Compound; Symmetry; Functional; Hubbard-I f-to-conduction-band excitation energy [eV]
NpNbO4; No. 15; DFT (PBEsol); 2.2
Er2O2Se; No. 164; DFT (PBEsol); 6.4
GdAu2; No. 139; DFT (PBEsol); 8.0